(010) Co(C4H6N8)(N3)2 surface (P-1), outermost layer 2 N, subsurface CH2N (out of CH2N4) and N, from the bulk band edges
functional: HSE
VBM depth below vacuum: 6.23 eV

SrPtAuSn2 (P4/nmm), (101) surface, ending in half a plane of Sr over AuSn
functional: r²SCAN
γ_surf: 0.84 J/m^2

AgCuCdGeSe4 (I-4), substitutional N impurity at the Se site (NSe), at the defect's most favorable μ limit
functional: r²SCAN+rVV10 with HSE06 band edges
formation energy in the 0 charge state with the Fermi level at the valence band maximum: 3.11 eV
formation energy in the -1 charge state with the Fermi level at the valence band maximum: 3.16 eV

Cs3Tl2Cl9 (R-3c), (01-12) surface, ending in half a plane of CsCl over 2 Cl
functional: r²SCAN+rVV10
occupied surface-state energy referenced to the valence band top: 0.38 eV
mean tensile surface stress (τ_11 + τ_22)/2: 0.2 N/m

(001) Sr3Ti2O5F4 surface (I4/mmm), outermost layer TiO2, subsurface SrO, from the bulk band edges
functional: r²SCAN
VBM depth below vacuum: 5.84 eV

ZrCuGa (P63/mmc), (0001) surface, ending in half a plane of Zr over CuGa
functional: r²SCAN
vacuum work function: 2.88 eV

zinc-blende GaN, substitutional Zn impurity at the Ga site (ZnGa), at the defect's most favorable μ limit
functional: r²SCAN with HSE06 band edges
remark: further charges may be stable
formation energy in the -1 charge state with the Fermi level at the valence band maximum: 3.18 eV

(101) Li2CuW2O8 surface (P-1), outermost layer O, subsurface Li, from the bulk band edges
functional: HSE
VBM depth below vacuum: 8.28 eV